Calculated properties

subsurface interstitial O in stepped Ru(10-15), 5 O adatoms per cell (4.9 nm⁻²), the most weakly bound one moved to its preferred subsurface site no deeper than 2.15 Å while the rest remain adsorbed by BEEF-vdW on rescaled rev-vdW-DF2 geometries (remark: the same calculation in rev-vdW-DF2 missed its lab check on pure metals) => energy relative to adsorbed O 1.98 eV